Calculations on thoreaulite (SnTa2O6) with DFT (r2SCAN) yield a root mean square displacement (RMSD) of O along the crystallographic a axis at 298 K of 0.080 Å, a √⟨u_b²⟩ of O at 298 K of 0.082 Å and a u_rms,∥c(O, 298 K) of 0.079 Å.
Calculations on Na5OsO6 [C2/m] with DFT (r2SCAN) yield a root mean square displacement (RMSD) of Na along the crystallographic a axis at 298 K of 0.131 Å, a √⟨u_b²⟩ of Na at 298 K of 0.100 Å, a u_rms,∥c(Na, 298 K) of 0.130 Å, a root mean square displacement (RMSD) of Os along the crystallographic a axis at 298 K of 0.065 Å, a √⟨u_b²⟩ of Os at 298 K of 0.063 Å and a u_rms,∥c(Os, 298 K) of 0.066 Å.
With r²SCAN+rVV10, we obtain for Ge2SiSe4 [P21/c, no. 14] a root mean square displacement (RMSD) of Ge along the crystallographic a axis at 298 K of 0.144 Å, a √⟨u_b²⟩ of Ge at 298 K of 0.137 Å, a u_rms,∥c(Ge, 298 K) of 0.147 Å, a root mean square displacement (RMSD) of Si along the crystallographic a axis at 298 K of 0.116 Å, a √⟨u_b²⟩ of Si at 298 K of 0.117 Å and a u_rms,∥c(Si, 298 K) of 0.112 Å.
Calculations on CaPdP2O7 [Imma, no. 74] with DFT (r2SCAN) yield a root mean square displacement (RMSD) of P along the crystallographic a axis at 298 K of 0.085 Å, a √⟨u_b²⟩ of P at 298 K of 0.080 Å, a u_rms,∥c(P, 298 K) of 0.073 Å, a root mean square displacement (RMSD) of O along the crystallographic a axis at 298 K of 0.109 Å, a √⟨u_b²⟩ of O at 298 K of 0.096 Å and a u_rms,∥c(O, 298 K) of 0.094 Å.